compound; space group; functional; result
cubic ErGa3; Pm-3m; r²SCAN; "per-atom electron population of the occupied Er(5d) states 2.5; centre of gravity of the occupied Er 5d states with respect to the Fermi energy -2.81 eV; per-atom electron population of the occupied Ga(4s) states 1.1; centre of gravity of the occupied Ga 4s states with respect to the Fermi energy -6.15 eV; per-atom electron population of the occupied Ga(4p) states 1.9; centre of gravity of the occupied Ga 4p states with respect to the Fermi energy -3.38 eV"
tetragonal Zr2Ni2GaBi; I-42d; r²SCAN; "EFG V_zz (Zr) 3.03 ×10²¹ V/m²; asymmetry parameter of the electric field gradient at Zr 0.87; Zr quadrupolar coupling constant C_Q (absolute value) 12.9 MHz; max. NQR freq. (Zr) 3.49 MHz; EFG V_zz (Ni) -4.14 ×10²¹ V/m²; asymmetry parameter of the electric field gradient at Ni 0.94"
Fe2IrSi; P4mm; r²SCAN; "D(E_F) with spin-orbit interaction 0.32 per eV per atom; cohesive energy with SOC 5.37 eV/atom"
orthorhombic CsDy2Ag3Te5; Cmcm; r²SCAN+rVV10; "elastic shear modulus 19.8 GPa; tensile modulus 50.8 GPa; ν 0.28; crystallographic density D_x 6.97 g/cc; bulk modulus 38.7 GPa; universal anisotropic index 0.28"
triclinic Ni2CoV3(PO4)6; P1; r²SCAN+U; "per-atom electron population of the occupied Ni(3d) states 8.2; band center ε_3d − E_VBM of occupied Ni states -4.23 eV; per-atom electron population of the occupied Co(3d) states 7.1; band center ε_3d − E_VBM of occupied Co states -2.22 eV; per-atom electron population of the occupied V(3d) states 2.9; band center ε_3d − E_VBM of occupied V states -4.28 eV"
orthorhombic Ca4GaSnN2; Amm2; r²SCAN; "second-order elastic constant C11 124 GPa; second-order elastic constant C12 26.1 GPa; second-order elastic constant C13 34.6 GPa; second-order elastic constant C22 116 GPa; second-order elastic constant C23 24.4 GPa; second-order elastic constant C33 81.0 GPa"
monoclinic Cs3La2PuS6; C2/m; r²SCAN+rVV10 shifted to the HSE06 gap; "calculated energy difference ΔE (absorption onset minus band gap) 0.54 eV; direct absorption onset at α = 10 μm⁻¹ 4.39 eV; optical absorption coefficient for vertical transitions at a wavelength of 589 nm 0.00 per μm; photovoltaic efficiency limit of a 0.5 μm film from direct optical transitions 4.7 %"
monoclinic HgCdGe2O6; C2/c; HSE06; "calculated minimum direct band gap 3.23 eV; bandgap calculated with spin–orbit coupling (SOC) 3.09 eV; calculated direct band gap with SOC 3.20 eV"
monoclinic Ca2InVO6; P21/c; HSE06; calculated E_gap 3.31 eV
monoclinic Y6CuTe5; C2/m; r²SCAN+rVV10; "volume-normalized absorption cross section of a small nanosphere in water (400–700 nm) 13 μm²/μm³; volume-normalized absorption cross section of a small nanosphere in water (700–1350 nm) 12 μm²/μm³"
TaRhPt3; C2/c; r²SCAN; "Re(ε) at 633 nm 3.8; imaginary part of the dielectric constant at a wavelength of 633 nm 26"
trigonal Ac3Mg2TaO9; P-3m1; r²SCAN; "electron eff. mass (ab plane) 1.0 m₀; electron m* (∥ c) 0.54 m₀"
hexagonal Y5Si3C; P63/mcm; r²SCAN; absorptive part ε_2 of the interband dielectric function averaged from 800 to 2500 nm 21
monoclinic La3NiIn; C2/m; r²SCAN; "volume-normalized absorption cross section of a small nanosphere in water (400–700 nm) 17 μm²/μm³; volume-normalized absorption cross section of a small nanosphere in water (700–1350 nm) 4.9 μm²/μm³"
orthorhombic Ba2Sr2La2Cu6O13; Fmm2; r²SCAN; "Pugh's ratio B/G 2.29; longitudinal wave velocity 5.34 km s⁻¹; v_t 2.80 km s⁻¹; Debye-averaged speed of sound 3.14 km s⁻¹; Θ_D 386 K; minimum phonon thermal conductivity 1.0 W m⁻¹ K⁻¹"
tetragonal VPd12Sb3; P4/mmm; r²SCAN; "Pd–Pd nearest-neighbor distance 2.75 Å; minimum vanadium–palladium bond distance d_min 2.75 Å; minimum palladium–antimony bond distance d_min 2.79 Å"
triclinic C22H30O4S2Si2; P-1; r²SCAN+rVV10; "second-order elastic constant C45 0.5 GPa; second-order elastic constant C46 -1.3 GPa; second-order elastic constant C56 -0.1 GPa"
W3MoSe6S2; P3m1; r²SCAN+rVV10; "elastic shear modulus 38.7 GPa; tensile modulus 93.6 GPa; ν 0.21; crystallographic density D_x 8.21 g/cc; bulk modulus 39.8 GPa; universal anisotropic index 4.8"
hexagonal Sr5Ge7; P-62m; r²SCAN; "λ at the reflectance dip 740 nm; R_min at the reflectivity dip 31 %"
monoclinic Cs2Ac2NpSe6; C2/m; r²SCAN+rVV10; "Bader partial charge averaged over Cs sites 0.80 e; Bader partial charge averaged over Ac sites 2.00 e; Bader partial charge averaged over Np sites 1.94 e; Bader partial charge averaged over Se sites -1.26 e"
orthorhombic CaPt2Al4; Pnma; r²SCAN; "EFG V_zz (Ca) 2.17 ×10²¹ V/m²; asymmetry parameter of the electric field gradient at Ca 0.35; Ca quadrupolar coupling constant C_Q (absolute value) 2.14 MHz; max. NQR freq. (Ca) 0.454 MHz"
SrAg2F4; Cmmm; r²SCAN shifted to the HSE06 gap; "static refractive index n(0) 1.69; electronic dielectric constant 2.84; real part of the complex refractive index at 589 nm 1.71; double refraction at long wavelengths 0.013; birefringence at 589 nm 0.015; Abbe number (ν_d) 36"
trigonal RbGeVBr6; P312; r²SCAN+U+rVV10; V local moment 1.89 μB
orthorhombic Mg2PtCu; Pmmm; r²SCAN; "width of the hyperbolic region 0.00 eV; absorptive part ε_2 of the interband dielectric function averaged from 800 to 2500 nm 38"